DFT results

V8CrRe [C2/m] was studied in DFT (PBEsol), where its density of electronic states g(E) within roughly 0.2 eV on either side of the Fermi level equals 1.248 states/eV per atom, its VRH shear modulus G equals 53.57 GPa, its Hill-averaged Young's modulus equals 148.9 GPa, its Voigt-Reuss-Hill Poisson ratio ν_VRH equals 0.390, its vL (polycrystal) equals 5.962 km s⁻¹ and its vt (polycrystal) equals 2.534 km s⁻¹.

NiPd₂Sn₄ [Cm] was studied in BEEF-vdW, where its density of electronic states g(E) within roughly 0.2 eV on either side of the Fermi level equals 0.383 states/eV per atom.

Hf2Fe2In [P4/mbm] (on the lattice of Ti2Fe2In) was studied in TM, where its density of electronic states g(E) within roughly 0.2 eV on either side of the Fermi level equals 0.700 states/eV per atom, its spin polarisation near the Fermi level equals -15.83 % and its maximum local spin moment equals 1.383 μB.

Within DFT (r2SCAN), CoInGe [P4/nmm] is found to have a density of electronic states g(E) within roughly 0.2 eV on either side of the Fermi level of 0.348 states/eV per atom, a spin polarisation near the Fermi level of 1.17 % and a maximum local spin moment of 0.808 μB.

Within DFT (PBEsol), Cu₆InSn₂ [C2/m] is found to have a density of electronic states g(E) within roughly 0.2 eV on either side of the Fermi level of 0.307 states/eV per atom.

Ir₃Rh [I4/mmm] was studied in DFT (LDA), where its density of electronic states g(E) within roughly 0.2 eV on either side of the Fermi level equals 1.021 states/eV per atom and its mean carrier speed at the Fermi energy equals 5.523 10⁵ m/s.

Within vdW-DF-cx, MnTe₄Ti [P3̄m1] (+3% (0001) biaxial strain) is found to have a density of electronic states g(E) within roughly 0.2 eV on either side of the Fermi level of 0.647 states/eV per atom, a spin polarisation near the Fermi level of 0.33 % and a maximum local spin moment of 3.131 μB.

Within DFT (PBEsol), hcp Al [P6₃/mmc] (shear strain of +5.4% between the [0001] and [112̄0] directions) is found to have a density of electronic states g(E) within roughly 0.2 eV on either side of the Fermi level of 0.421 states/eV per atom and a mean carrier speed at the Fermi energy of 14.40 10⁵ m/s.

Within OFR2, Ni3Cd [I4/mmm] is found to have a density of electronic states g(E) within roughly 0.2 eV on either side of the Fermi level of 1.180 states/eV per atom, a mean carrier speed at the Fermi energy of 2.088 10⁵ m/s, a spin polarisation near the Fermi level of -64.75 % and a maximum local spin moment of 0.515 μB.

Within DFT (PBEsol), Cu₅Hg [Amm2] is found to have a density of electronic states g(E) within roughly 0.2 eV on either side of the Fermi level of 0.283 states/eV per atom and an energy relative to the P6̄2m phase of 33.14 meV per atom.

Within DFT (PBEsol), InLu₂NSc [P4/mmm] is found to have a density of electronic states g(E) within roughly 0.2 eV on either side of the Fermi level of 0.406 states/eV per atom, a VRH shear modulus G of 81.56 GPa, a Hill-averaged Young's modulus of 195.3 GPa, a C11 of 228.2 GPa, a C12 of 42.21 GPa and a C13 of 53.54 GPa.

Cr₂N₄TiV [Pmmm] (P = 2 GPa) was studied in DFT (r2SCAN), where its density of electronic states g(E) within roughly 0.2 eV on either side of the Fermi level equals 0.552 states/eV per atom, its spin polarisation near the Fermi level equals 54.32 % and its maximum local spin moment equals 2.779 μB.

IrCo4 [C2/m] (-0.8% uniaxial strain along [100]) was studied in DFT (PBEsol), where its density of electronic states g(E) within roughly 0.2 eV on either side of the Fermi level equals 1.503 states/eV per atom, its spin polarisation near the Fermi level equals -19.16 %, its maximum local spin moment equals 1.492 μB, its strain-induced change in total energy equals 0.931 meV per atom and its uniaxial tensile stress (negative in compression) equals -3.048 GPa.

hexagonal C40 Si₂Ti (+1% [11̄00] uniaxial strain) was studied in HSEsol, where its density of electronic states g(E) within roughly 0.2 eV on either side of the Fermi level equals 0.305 states/eV per atom, its strain-induced change in total energy equals 1.461 meV per atom and its uniaxial tensile stress (negative in compression) equals 3.404 GPa.

Within DFT (r2SCAN), GeLaO₆Te [P312] (remark: doubtful: the average over energy may be far from the value at the Fermi level itself, and can even change the other way) is found to have a density of electronic states g(E) within roughly 0.2 eV on either side of the Fermi level of 0.492 states/eV per atom.

Within SOGGA11, La3SnC2 [I4/mmm] is found to have a density of electronic states g(E) within roughly 0.2 eV on either side of the Fermi level of 0.344 states/eV per atom.

Within rev-vdW-DF2, Ge₅SiTaTi₂ [C2] is found to have a density of electronic states g(E) within roughly 0.2 eV on either side of the Fermi level of 0.328 states/eV per atom.

Within optB88-vdW, GeMn₅ [R32] (remark: not the ground state) is found to have a density of electronic states g(E) within roughly 0.2 eV on either side of the Fermi level of 1.437 states/eV per atom, a spin polarisation near the Fermi level of 7.49 % and a maximum local spin moment of 1.124 μB.

Within DFT (r2SCAN), Pd5Zn3 [Cmmm] (-1.5% biaxial strain in the (010) plane) is found to have a density of electronic states g(E) within roughly 0.2 eV on either side of the Fermi level of 0.305 states/eV per atom, a strain-induced change in total energy of 4.446 meV per atom and a mean in-plane normal stress in the tension-positive convention of -3.501 GPa.

Within DFT (PBEsol), Ce2CoNiN [P4/mmm] is found to have a density of electronic states g(E) within roughly 0.2 eV on either side of the Fermi level of 2.023 states/eV per atom, a spin polarisation near the Fermi level of 8.65 %, a VRH shear modulus G of 28.79 GPa, a Hill-averaged Young's modulus of 80.21 GPa, a C11 of 189.7 GPa and a C12 of 73.17 GPa.

Lu₃Ni₂Pd [P4/mmm] (-2% (100) biaxial strain) was studied in MS0, where its density of electronic states g(E) within roughly 0.2 eV on either side of the Fermi level equals 0.584 states/eV per atom.

Within v2-sregTM, MoNb₂Ti [P4/mmm] (+0.5% [001] uniaxial strain) is found to have a density of electronic states g(E) within roughly 0.2 eV on either side of the Fermi level of 1.330 states/eV per atom and a mean carrier speed at the Fermi energy of 3.833 10⁵ m/s.

Within DFT (PBEsol), CoFe₂Ni [I4/mmm] is found to have a density of electronic states g(E) within roughly 0.2 eV on either side of the Fermi level of 1.161 states/eV per atom, a mean carrier speed at the Fermi energy of 2.663 10⁵ m/s, a spin polarisation near the Fermi level of -29.11 %, a maximum local spin moment of 2.491 μB, a MCA energy (positive for easy-axis anisotropy) of 0.053 meV per atom and a Ku of 0.793 MJ/m³.

Al₂In₃N₄Sb [R3m] was studied in DFT (r2SCAN), where its density of electronic states g(E) within roughly 0.2 eV on either side of the Fermi level equals 0.109 states/eV per atom.